Calculated properties

With r²SCAN, we obtain for an O atom (bonded to 2 Ga and 1 Zn; 2.64 Å from the defect) at interstitial H (charge -1; as H on metal; nearest metals Ga at 1.7 Å, Zn at 1.8 Å, Ga at 2.2 Å, Zn at 3.0 Å and Ga at 3.1 Å) in amorphous Ga-Zn oxide (Ga:Zn = 2:1) (remark: such values missed their lab check; a learned potential made the glass; usually not the lowest form at this charge) a ¹⁷O C_Q of 5.17 MHz and a η (EFG) of 0.42.

With harmonic transition-state theory on RPBE//rev-vdW-DF2, we obtain for the reaction Ti(N(CH3)2)3(Cp)* → Ti(N(CH3)2)3* + (Cp)* on Si-terminated C54-TiSi2(111) precovered with 17.6 Ti per nm² (surface cell area 1.82 nm²) (remark: the program warned about an electronic state; may be too fast, as any rise to the separated fragments isn't counted) a log10 of the probability of reaction per surface impingement from the gas at 300 °C of 0.0.

Calculations on the 60 Ga atoms in amorphous In-Ga-O with In:Ga = 1:5 (pristine, quenched model 7) with HSE06 on r2SCAN geometries (remark: such values missed their lab check; a learned potential made the glass) yield a mean abs(C_Q) of Ga-71 over all sites of 17.5 MHz, a mean absolute ⁷¹Ga quadrupolar coupling constant C_Q over the 26 sites coordinated by 4 O atoms of 18.8 MHz, a mean absolute ⁷¹Ga quadrupolar coupling constant C_Q over the 29 sites coordinated by 5 O atoms of 16.8 MHz and a mean absolute ⁷¹Ga quadrupolar coupling constant C_Q over the 5 sites coordinated by 6 O atoms of 15.0 MHz.

With r²SCAN, we obtain for F grain-boundary diffusion in the (20$\bar{2}$1)[1$\bar{2}$10] symmetric tilt GB of HCP Ru (remark: this method missed its lab check) a migration energy of the F–vacancy pair on Ru sites along [1$\bar{2}$10] of 1.59 eV, a migration energy of the F–vacancy pair on Ru sites along [10$\bar{1}$$\bar{4}$] of 3.61 eV, a fluorine interstitial migration energy in the [1$\bar{2}$10] direction of 0.68 eV and a fluorine interstitial migration energy in the [10$\bar{1}$$\bar{4}$] direction of 2.31 eV.

Calculations on Al(C₂H₅)Cl₂* → AlCl₂* + C₂H₅* on aluminum-terminated D0₂₃-phase ZrAl₃(110) with rev-vdW-DF2 (remark: this method missed its lab check; no saddle was found on the path) yield a barrier along the proposed path, relative to the adsorbed reactant of 0.34 eV and a maximum energy along the proposed reaction path, relative to the gas-phase reactant of -1.67 eV.

With r2SCAN+rVV10, we obtain for a Fe adatom on bare InAs(110) (remark: this method missed its lab check on barriers; the adatom is metastable, as it's lower once it enters or rearranges the surface; it may sink or react before it hops; it lies within the top layers, so is no ordinary adatom; functionals disagree on its spin) a minimum activation energy for surface diffusion by hopping of 0.286 eV and a hopping barrier in the direction with the second-lowest diffusion barrier of 1.038 eV.

Calculations on a free-standing ZrO$_{2}$ slab (parent phase: monoclinic P21/c, orientation: (111), cation layers: 6) (unpassivated, 49 Å² cell containing 1 Sr_Zr and 1 oxygen vacancy, dopants in the second cation layer from the surface) with r2SCAN+rVV10 (remark: not checked against measurements; includes a lasting rearrangement of the host; the k-mesh can miss a band edge) yield an ionisation potential of the dopant-side surface of 6.59 eV, an ionization energy I of the face farther from the dopants of 7.11 eV, an electron affinity of the surface near the dopants of 2.53 eV, an electron affinity χ on the far side of the film of 3.05 eV and a calculated bandgap energy (counting any surface states) of 4.06 eV.

Calculations on F on O's site next to Si on Ge's site in rutile GeO2 (space group P42/mnm) (charge +1, atom: Si with 5 O at 1.70 to 1.77 Å and 1 F at 2.10 Å, part of the defect) with HSE06 ΔSCF on r2SCAN geometries (remark: such values missed their lab check; the frozen core may make Si's shifts 10 to 20% too large) yield a Si 2p core-level binding energy shift relative to substitutional Si on the Ge site in charge state 0 of 0.49 eV.

Calculations on N vacancy near the amorphous Al$_{2}$O$_{3}$/amorphous Si$_{3}$N$_{4}$ interface (5.2 Å from interface 2 in a-Si$_{3}$N$_{4}$, coordinated by 3 Si) with TASK (remark: one site in one model; the same calculation in HSE06 missed its lab check) yield a U_eff = E(q+1) + E(q−1) − 2E(q) at q = +1 of 2.46 eV, a U_eff = E(q+1) + E(q−1) − 2E(q) at q = 0 of -0.70 eV and a U_eff = E(q+1) + E(q−1) − 2E(q) at q = -1 of 1.28 eV.

With RPBE on r2SCAN geometries, we obtain for Sn diffusing interstitially in HfB$_{2}$ (hafnium diboride) (space group P6/mmm) (remark: not checked against measurements) a migration energy in the (001) plane of 3.05 eV, an upper limit on the migration energy for diffusion in all three dimensions of 6.08 eV, a relative energy of the true interstitial configuration, referenced to the most stable configuration with the atom on a host site of 5.29 eV and an activation energy for migration as a true interstitial, with no stop on a host atom's site of 0.91 eV.

Calculations on an Al atom (bonded to 4 O at 1.75 to 1.79 Å; 3.2 Å from the defect's centre; 1.7 Å into the amorphous Al2O3 from the interface) at a Si dangling bond (backed by two Si and one O) with P in place of the Si (charge -1; spin moment 1 μB; 0.8 Å into the Si from the interface) in a stack of Al2O3 on Si(001) with r2SCAN ΔSCF on HSE06 geometries (remark: atoms' shifts narrowly missed their lab check; one small model of the interface; the mean of any spin-split line; includes a wider rearrangement of the stack; the frozen core made Al's shifts 12% off in test molecules) yield an Al 2p binding energy shift with respect to the same atom without the defect of -0.47 eV.

With r²SCAN, we obtain for diffusion of the interstitial C along the coincidence interface of C54 TiSi2(001) with N-terminated wurtzite AlN(000-1) (coincidence cell of 4:9 surface cells, in-plane misorientation 0.1°, AlN slab strained by 2.5% and 1.9%, a axis shortest and c axis longest) (remark: this method missed its lab check; an idealized interface) a segregation energy referenced to the identical defect in bulk TiSi$_{2}$ (negative values favor segregation) of -2.37 eV.

With r2SCAN + one-dimensional multiphonon theory with HSE06 coupling, we obtain for the (H$_\text{i}$ + Fe$_\text{Ga}$) complex in monoclinic gallia (Ga sublattice position coordinated by 6 O atoms, mean separation 2.00 Å, total spin magnetization 4 μB (charge state +2), 5 μB (charge state +1)) (remark: the pair isn't bound at some charges; other routes probably dominate; such values missed their lab check badly, and real capture can be far faster) an electron capture cross section by direct multiphonon emission at room temperature for the defect in charge state +2 of 5.3e-24 cm².

Calculations on the (Nb$_\text{Hf}$ + Al$_\text{Hf}$) complex in monoclinic hafnium dioxide (space group P2$_{1}$/c) (most favourable atomic arrangement for each defect charge) with DD-r2SCAN (remark: not checked against measurements) yield a relaxation volume in charge state 0 of -7.8 Å^3, a dE_f/dε for biaxial strain in the (001) plane, tension positive, q = 0 of 267 meV/% and a strain derivative of the defect formation energy under uniaxial tension along [100], charge state 0 of 56 meV/%.

With ωB97M-V//ωB97X-D3(BJ), we obtain for the gas-phase dissociation Ti(NHMe)(NMe2)3⁺ → Ti(NHMe)(NMe2)2⁺ + NMe2 (remark: not checked against measurements) an energy change on dissociation at 0 K of 2.23 eV.

Calculations on a C atom (in a molecule with no bond to the surface; bonded to 3 C and Pt) of intact adsorbed Pt(MeCp)Me3 on hydroxyl-terminated α-Al$_{2}$O$_{3}$(0001) at a bridging OH coverage of 15.3 nm⁻² (coverage = 0.73/nm2) with PBEsol ΔSCF on r2SCAN+rVV10 geometries (remark: not checked against measurements) yield a core-level C 1s binding-energy shift (relative to C bonded to 3 C and Pt in gaseous Pt(MeCp)Me3) of -0.87 eV.

Calculations on BP (F-43m) with Be on 6.25% of the B sites (2.7×10²¹ cm⁻³) (periodic array of neutral dopants, at the undoped r2SCAN lattice, no spin-orbit coupling) with HSE06 on r2SCAN geometries (remark: not checked against measurements) yield a host-core-aligned shift of the valence band maximum (VBM) with doping of 0.366 eV, a remaining spectral weight at the top of the valence band of 92 %, a percentage contribution of beryllium to the valence band maximum (VBM) of 4.7 %, an energy shift of the bottom of the conduction band on doping, with the cores of the host atoms lined up of 0.180 eV, a retained spectral weight at the conduction band minimum (CBM) of 97 % and a Be character of the CBM of 1.8 %.

With r²SCAN, we obtain for the (S$_\text{O}$ + Na$_\text{Zn}$) complex in wurtzite zinc monoxide (charge +3, C1 but nearly Cs symmetry, local vibrational mode: the highest of 6 found about its light atoms) (remark: further local modes may be missing) a mode kinetic energy fraction on O at 1.63 Å from the defect S atom (higher value of 2 such neighbors) of 0.38, a KE(defect S)/KE(mode) of 0.31, a KE(O)/KE(mode) for O at 1.63 Å from defect S (lower ratio of 2 such atoms) of 0.30 and an angle of the mode eigenvector to the crystallographic c axis at the defect's sulfur atom of 87 degrees.

With LAK on r2SCAN geometries, we obtain for a Zn atom (bonded to 4 O; 2.05 Å from the defect) at an O vacancy (charge +2; the missing O was bonded to 1 Ga and 3 Zn; nearest metals Zn at 2.0 Å, Zn at 2.0 Å, Ga at 2.2 Å, Zn at 2.8 Å and Ga at 3.0 Å) in amorphous mixed oxide of indium, gallium and zinc in the atomic proportions 1:3:6 (remark: such values missed their lab check; a learned potential made the glass; includes a lasting rearrangement of the glass; the sign means little, as η is near 1) an electric quadrupole interaction constant C_Q(⁶⁷Zn) of -17.8 MHz.

Calculations on a stack of α-In2Se3 (fourfold side up), α-In2Se3 (fourfold side down) and α-In2Se3 (fourfold side down) (bottom to top) in AcBbA CbBaC AbBcA stacking (bottom-up stacking notation, uppercase anions) with optB86b-vdW (remark: not checked against measurements; rough, as the gap is nearly or fully closed; sensitive to the choice of valence shells) yield an interlayer binding energy E$_{b}$ per interface of 19.70 meV/Å².

With HSE06, we obtain for the (Ta$_\text{Zr}$ + Sc$_\text{Zr}$) complex in monoclinic zirconium oxide (most favourable atomic arrangement for each defect charge) (remark: not checked against measurements) a relaxation volume for q = -1, E$_{F}$ at the VBM of -2.6 Å^3 and a relaxation volume ΔV$_{rel}$ of the -1 charge state, Fermi energy at the conduction band edge of -2.1 Å^3.

Calculations on an N dangling bond back-bonded to two Si with H added, near the interface of Si$_{3}$N$_{4}$ with the polar faces of Al$_{0.25}$Ga$_{0.75}$N (Al$_{0.25}$Ga$_{0.75}$N(0001) metal face/a-Si$_{3}$N$_{4}$ interface 1, 2.8 Å into the Si$_{3}$N$_{4}$) with HSE06 (remark: one site in one model; a lower structure may be missing; not checked against measurements) yield a H binding energy, E$_{F}$ at the center of the Al$_{0.25}$Ga$_{0.75}$N band gap, reference interstitial H 5.7 Å into amorphous Si$_{3}$N$_{4}$, positive when bound of 1.92 eV.

Calculations on the cleavage of CH$_{3}$CHCH$_{2}$N(CH$_{3}$)CH$_{3}$* into CH$_{3}$CHCHN(CH$_{3}$)CH$_{3}$* and H* on the Al/Cu-terminated (101) surface of θ-phase CuAl$_{2}$ with harmonic transition-state theory on optB88-vdW//rev-vdW-DF2 (remark: the same calculation in rev-vdW-DF2 missed its lab check on barriers) yield a log10 k$_{f}$(200 °C) in s⁻¹ of 3.6, a log10 k$_{f}$(300 °C) in s⁻¹ of 5.5, a log10 k$_{f}$(400 °C) in s⁻¹ of 6.9 and a log10(k$_{rev}$/s⁻¹) at 300 °C, per site at unit coverages of 7.1.

With r2SCAN on HSE06 geometries, we obtain for the (W$_\text{Hf}$ + Al$_\text{Zr}$) complex in ordered Hf$_{0.5}$Zr$_{0.5}$O$_{2}$ (space group Pc) (polar orthorhombic phase, Hf and Zr in alternate (001) planes, charge -2, spin 3/2, about C1 symmetry, nucleus: O with 1 Hf at 2.03 Å and 2 Zr at 2.03 to 2.14 Å, 2.89 Å from the atom with the most spin) (remark: the sign means little, as η is near 1) a ¹⁷O quadrupolar coupling constant C$_{Q}$ of 0.78 MHz.